r²SCAN run on a-In-Zn-O (cation ratio In:Zn = 5:1), In atom (bonded to 6 O; 3.93 Å from the defect) at an O vacancy holding one H (charge +1; as H on metal; the missing O was bonded to 3 In; nearest metals In at 2.1 Å, In at 2.3 Å, In at 2.5 Å, In at 3.1 Å and In at 3.2 Å) (remark: such values missed their lab check, which had only other elements; a learned potential made the glass) finished: ¹¹⁵In quadrupolar coupling constant C_Q = 95 MHz, electric field gradient asymmetry parameter = 0.78
HSE run on Cu2Sb (dicopper antimonide) in P4/nmm, No. 129 (remark: not checked against measurements) finished: ρλ along the a axis at constant λ = 10.7 ×10⁻¹⁶ Ω m², resistivity–mean free path product for transport along c, constant-λ approximation = 15.0 ×10⁻¹⁶ Ω m², direction-averaged ρ₀λ product (constant mean free path approximation) = 11.8 ×10⁻¹⁶ Ω m²
ωB97M-V//ωB97X-D3(BJ) run on reaction ZrCl4(NH3)(g) + e⁻ → ZrCl4⁺(g) + NH3(g) + 2e⁻ (remark: not checked against measurements) finished: thermodynamic threshold energy at 0 K = 12.25 eV
rev-vdW-DF2 run on pristine Si(001)(2×1), band of the scissor of SiH2 bonded to Ge and Si (mixed with the scissor of SiH2 bonded to Si; one mode per cell) at the reacting site after the step Si2H6(g) → Si2H5* + H* (at the two atoms of one dimer (bare Si and bare Ge)), 2.4 nm² supercell (remark: the product may have lower forms) finished: harmonic frequency = 881 cm⁻¹
RPBE//rev-vdW-DF2 run on elementary step Ru(CH3)Cl3* + H* → RuCl3* + CH4* on Ru(0001) (remark: this method puts whole depositions too far uphill) finished: Δ_rE for separately adsorbed species = 0.04 eV
transition-state theory on HSE06-D3(BJ)//r2SCAN+rVV10 run on a-HfO2 with a surface OH coverage of 6.7 per nm², reaction Hf(NMe2)4 → HfC8H24N4(H)* (in which the surface's O-H bond parts, with what it took from the surface in brackets; Hf(NMe2)4 = tetrakis(dimethylamido)hafnium) at a full inhibitor layer of methanethiol (bound by MeSH + OH* → CH3S* + H2O; 3.3 per nm²), less one molecule per cell,, 1.19 nm² periodic slab, gas held at 10 Pa (remark: not checked against measurements; one patch of a glass that a learned potential made; the product can fall back, so it assumes a further step that takes 1 s; with estimated vibrations) finished: common logarithm of the net per-site reaction rate in s⁻¹ at 150 °C, competition from other reactions ignored = 1.1, common logarithm of the net per-site reaction rate in s⁻¹ at 250 °C, competition from other reactions ignored = -3.1, common logarithm of the net per-site reaction rate in s⁻¹ at 350 °C, competition from other reactions ignored = -6.0
r2SCAN+rVV10 run on isolated GaN(100) slab of 5 cation planes built from the B1 (Fm-3m) phase, unpassivated (remark: not checked against measurements) finished: surface stress component parallel to the 2.98 Å lattice vector (positive = tensile) = 4.20 N/m, surface stress perpendicular to the 2.98 Å cell edge (tensile positive) = 4.24 N/m, magnitude of the surface shear stress along the 2.98 Å cell edge = 0.01 N/m
GGA-PBEsol run on rutile-phase TiO2 containing 2 Al in place of Ti and 1 vacant O site per 8 formula units, min-energy config. found, (100) film, +1% biaxial strain, SG P1, ideal rutile axes, monodomain, 0 K, const. strain (remark: the same calculation in r2SCAN+rVV10 missed its lab check; undoped rutile TiO2 comes out much too soft) finished: orientationally averaged static dielectric constant = 49.4, through-thickness static relative permittivity = 28.7, total (electronic + ionic) dielectric constant along a = 28.7, static κ along the b axis = 30.0, static k value in the c direction = 89.5
transition-state theory on r2SCAN+rVV10 run on hydroxylated monoclinic ZrO2(-111) with 4.5 bridging OH nm⁻², reaction [C4H11O3P]* + Ru(tmm)(CO)3 → [C4H11O3P]Ru(tmm)(CO)2* + CO (Ru(tmm)(CO)3 = tricarbonyl(trimethylenemethane)ruthenium) at a full inhibitor layer of butylphosphonic acid (bound by BuPO3H2 + OH* → PC4H10O3* + H2O; 4.5 per nm²), less one molecule per cell,, 1.33 nm² periodic slab, gas held at 10 Pa (remark: not checked against measurements; the reference layer relaxed to a lower form; with estimated vibrations) finished: activation energy from the local Arrhenius slope for gaseous product desorption at 250 °C = 0.25 eV, log10 of the product desorption prefactor in s⁻¹ (250 °C) = 12.1, log10 of the desorption rate constant of the gaseous product in s⁻¹ at 250 °C = 9.7
GGA-PBEsol run on O segregated at the Σ3 (111)[1-10] symmetric tilt grain boundary in fcc Rh, one solute per 0.75 nm² of boundary area (remark: only its sign in r2SCAN was checked against measurements) finished: change in ideal work of separation per segregant atom, Rice-Wang thermodynamic model, segregant at its most favourable site on either fracture surface (negative if embrittling) = -3.53 eV
harmonic transition-state theory on rev-vdW-DF2 run on elementary step SiH3Br* → SiH3* + Br* on the Si termination of C54-TiSi2(111) at 17.6 nm⁻² Si precoverage, 1.36 nm² surface supercell (remark: this method missed its lab check on clean surfaces' barriers; the layer has a lower arrangement that the search missed; the surface itself rearranges; counts from the reactant's rearranged layer; the search may have missed a lower arrangement of the layer) finished: log10 γ at 300 °C, γ = reaction probability per gas-surface collision = -2.6
r2SCAN+rVV10 run on a-SiCN:H with 21 at.% H (modeled as Si46N32C26H28), one Xe atom, static, min.-energy site, 1 cell, d(center–nearest atom) = 2.22 Å in pristine glass, min. contact d(Xe···H) = 2.30 Å (remark: the glass is a bond-switching model) finished: QTAIM charge of Xe = 0.05 e, maximum host-atom displacement = 0.38 Å, distortion energy of the glass matrix = 0.24 eV
rev-vdW-DF2 run on a parallel bilayer of WS2 on MoS2 in AbA AbA stacking, sites lettered from the bottom, anions in capitals, strained to a common lattice (remark: not checked against measurements; sensitive to the choice of valence shells) finished: total energy relative to the AbA BcB configuration = 69.28 meV per unit cell, distance from the top atomic plane of the lower layer to the bottom atomic plane of the upper layer = 3.639 Å
HSE06-D3(BJ)//r2SCAN+rVV10 run on low-cristobalite SiO2(101) with 4.9 single silanol groups per square nanometre, reaction O-H* + AlMe2Cl → O-AlMeCl* + CH4 (first ligand exchange), surface cell area 1.63 nm² (remark: not checked against measurements) finished: pre-reaction adsorption energy, negative when bound = -1.49 eV, E_rxn (separated products vs. separated reactants) = -2.77 eV, reaction energy ΔE, separated reactants → adsorbed products (before desorption) = -2.95 eV, energy cost of desorbing the gaseous product from the surface = 0.18 eV
HSE06 on r2SCAN geometries run on a-InGaZnO4 (cooling rate 3 K/ps), Zn atom (bonded to 4 O; 2.40 Å from the defect) at an O vacancy holding two H (charge +2; as one H on metal and a hydroxyl; the missing O was bonded to 3 Ga; nearest metals Ga at 1.6 Å, Ga at 2.1 Å, Ga at 2.7 Å, Ga at 2.9 Å and In at 3.4 Å) (remark: such values missed their lab check; a learned potential made the glass; includes a lasting rearrangement of the glass; the sign means little, as η is near 1) finished: ⁶⁷Zn quadrupole coupling C_Q (eQV_zz/h) = -23.5 MHz
scalar-relativistic r2SCAN run on isolated system of one neutral fluorine atom and one neutral lead atom, lowest state found, E(AB) − E(A) − E(B) (remark: not checked against measurements; lacks spin-orbit coupling, which matters here) finished: interaction energy at a separation of 1.5 Å = 2.917 eV, interaction energy at a separation of 1.6 Å = -0.598 eV, interaction energy at a separation of 1.8 Å = -3.867 eV
scalar-relativistic MP2 run on isolated system of one neutral iron atom and one neutral rhodium atom, lowest state found, E(AB) − E(A) − E(B) (remark: not checked against measurements) finished: interaction energy at a separation of 0.3 Å = 7582.6 eV, interaction energy at a separation of 0.35 Å = 5088.9 eV, interaction energy at a separation of 0.4 Å = 3537.3 eV, interaction energy at a separation of 0.45 Å = 2526.6 eV, interaction energy at a separation of 0.5 Å = 1855.2 eV, interaction energy at a separation of 0.6 Å = 1005.4 eV
ωB97M-V//ωB97X-D3(BJ) run on gaseous AlFBr2, name: dibromofluoroaluminium (remark: not checked against measurements) finished: vertical EA = 0.20 eV, adiabatic EA = 1.27 eV, vertical detachment energy of the anion = 2.47 eV
r2SCAN+rVV10 run on AlMe3 adsorbed on AlN(0001), with OH on three in four of the top Al atoms and H2O on the rest, molecular adsorption, coverage 1.00 nm⁻² (remark: not checked against measurements; the slab has an unscreened polarization field; the surface is metastable, as it has a lower form) finished: adsorption energy with respect to half a free trimethylaluminum dimer = -0.82 eV
PBE0-D3(BJ) run on gas-phase reaction SiH2(NEt2)2 → SiH2(NEt2) + NEt2 (remark: not checked against measurements) finished: BDE at 298 K = 362.6 kJ mol⁻¹, entropy change of the reaction at 298 K and 1 bar = 205 J/(mol K)
r²SCAN run on a-In-Zn-O (cation ratio In:Zn = 1:3), O atom (bonded to 1 In and 3 Zn; 3.40 Å from the defect) at an O vacancy holding one H (charge +1; as H on metal; the missing O was bonded to 1 In and 3 Zn; nearest metals Zn at 1.9 Å, Zn at 2.0 Å, In at 2.3 Å, Zn at 2.4 Å and Zn at 3.1 Å) (remark: such values missed their lab check; a learned potential made the glass) finished: oxygen-17 quadrupolar coupling C_Q = 3.06 MHz, electric field gradient asymmetry parameter = 0.57
rev-vdW-DF2 run on substitutional Cl on the Rh site 3.3 Å below the Si-terminated (011) surface of MnP-type RhSi, axes b < a < c, Cl relaxes off the site (remark: this method missed its lab check on pure metals; a whole plane shifted sideways, so it may depend on the slab's size) finished: energy to replace one rhodium atom with chlorine, referred to gaseous HCl less half a molecule of H2 and to solid rhodium = 4.22 eV
ωB97M-V/SMD//B3LYP-D4 with no outer waters run on [MnCl2(H2O)4]+ in water, six-coordinate octahedral, quintet spin state finished: intrinsic atomic orbital partial charge on manganese = 1.57 e, mean q_IAO per Cl ligand = -0.54 e, average intrinsic atomic orbital (IAO) charge per coordinated water molecule = 0.13 e, IAO charge on the most positive H = 0.442 e, atomic spin population of manganese = 3.96
r2SCAN+rVV10//rev-vdW-DF2 run on dissociation of adsorbed SiHCH3 into adsorbed CH3 and SiH on the Si-terminated CoSi2(111) surface (remark: not checked against measurements) finished: Δ_rE for separately adsorbed species = -0.15 eV